Within harmonic transition-state theory on RPBE//rev-vdW-DF2, the reaction CH2OH* → CH2* + OH* on Al-terminated γ-TiAl(110) is found to have a log10 of the forward rate constant in s⁻¹ at 200 °C of 6.7, a log10 of the forward rate constant in s⁻¹ at 300 °C of 7.7, a log10 of the forward rate constant in s⁻¹ at 400 °C of 8.5 and a log₁₀(k_−1/s⁻¹), reverse step, per site with θ = 1 for each reacting adsorbate, T = 300 °C of -6.1.

Within B2GP-PLYP-D3(BJ)//ωB97X-D3(BJ), the gas-phase dissociative electron attachment e⁻ + Sn(OH)(OiPr) → Sn(OiPr) + OH⁻ (remark: not checked against measurements) is found to have a thermochemical onset at 0 K of 2.34 eV.

Within PBE0-D3(BJ), gaseous PbCl (remark: spin-orbit coupling is treated only roughly) is found to have a coordination bond length Pb-Cl, central atom to ligand of 2.460 Å, a q(Pb) of the central atom, IAO of 0.41 e and a q(Pb) of the central atom from Bader analysis of 0.60 e.

aqueous-phase [Cu(H₂PO₄)₂(H₂O)₄] (octahedral, doublet, ligand bound by 2 phosphoryl O, protonated at phosphoryl O ×4; ligand, in any protonation state: phosphate) was studied in ωB97M-V/SMD//B3LYP-D4 with no outer waters, where its orbital energy of the HOMO equals -10.655 eV, its LUMO eigenvalue (state may have diffuse character) equals -0.673 eV, its implicit solvation energy equals -169.5 kJ/mol and its dipole moment equals 11.18 D.

Within PW6B95-D3(BJ)//ωB97X-D3(BJ), the gas-phase ligand exchange MoH2Cp2 + BCl3 → MoHCp2Cl + BHCl2 (remark: not checked against measurements) is found to have an activation enthalpy ΔH‡ at 298 K for the singlet pathway from isolated reactants of 28.2 kJ/mol.

Within B2GP-PLYP-D3(BJ)//ωB97X-D3(BJ), gaseous SiHBr (name: bromosilylene) (remark: not checked against measurements) is found to have an electron affinity (vertical) of 1.07 eV, an adiabatic electron affinity (EA_a) of 1.26 eV and a vertical detachment energy (VDE) of the anion of 1.39 eV.

Within r2SCAN, ZnO:Zr (P6₃mc) with [Zr] = 8.8×10²⁰ cm⁻³ (2.08% of Zn sites) (host at its undoped r2SCAN lattice constants, with an ordered array of neutral impurities) (remark: not checked against measurements) is found to have a mean Δa/a0 (free cell) of 0.422 %, a lattice strain Δc/c₀ at zero stress of 0.381 %, an eigenstrain perpendicular to the c axis of 0.443 %, a linear lattice strain per unit dopant concentration of 4.79 Å³ and a calculated strain-induced band-gap shift (dopant lattice strain only) of -0.018 eV.

solid Ru(C5Me5)(C5H7N2) (C5H7N2 has SMILES Cc1cc(C)[n-]n1) (molecular crystal, space group P212121, 4 formula units per primitive cell) was studied in PBE0-D4//rev-vdW-DF2 (remark: the same calculation in rev-vdW-DF2 missed its lab check on differences between like compounds; melting and decomposition are ignored; this method overstates metal-organics' vapor pressures, on average over tenfold; a very soft mode may overstate the entropy and pressure), where its log10 of the 25 °C saturation vapor pressure in Pa equals -0.3, its log10 of the 75 °C saturation vapor pressure in Pa equals 2.2, its log10 of the 125 °C saturation vapor pressure in Pa equals 4.1, its log10 of the 175 °C saturation vapor pressure in Pa equals 5.5 and its equilibrium sublimation temperature at p = 1 Torr equals 346 K.